We ran LDA (VWN) on LiZrRhPb (space group F-43m) and found that its electron effective mass is 2.77 mₑ.
When MoW3S7Te (space group P3m1) is calculated with r2SCAN+D3(BJ), the electron effective mass is 0.42 mₑ.
We ran HSE on HgCoC4N4Se4 (space group I-4) and found that its electron effective mass is 4.46 mₑ.
We ran mBEEF on Ca5BiPO2 (space group Cm) (remark: doubtful) and found that its electron effective mass is 0.54 mₑ.
We ran r²SCAN on LaScAl2O6 (space group P4/mmm) and found that its electron effective mass is 0.80 mₑ.
We ran rVV10 on C6H5ClN2 (space group P-1) (remark: doubtful) and found that its electron effective mass is 6.23 mₑ.
When Ga5Al2Sb7 (space group I-4m2) (+2.4% uniaxial deformation along [001], cell otherwise fixed) is calculated with r²SCAN, the electron effective mass is 0.04 mₑ.
We ran GGA-PBEsol on Cs2HgSe2 (space group C2/m) and found that its electron effective mass is 0.37 mₑ.
We ran rVV10 on C7H4Cl2O (space group P21) ((001) plane strained biaxially by -1.5%) and found that its electron effective mass is 2.99 mₑ.
When C10H18Br2N4O2Sn (space group P-1) is calculated with rVV10 (remark: doubtful: the cell isn't fully relaxed), the electron effective mass is 1.98 mₑ.
We ran GGA-PBEsol on CoIn2S4 (space group I-4) and found that its electron effective mass is 0.86 mₑ.
When N-Nb2O5 is calculated with HSE, the electron effective mass is 0.66 mₑ. In experiments on Nb2O5 (phase not stated), the electron mass is 3 m_e (density-of-states).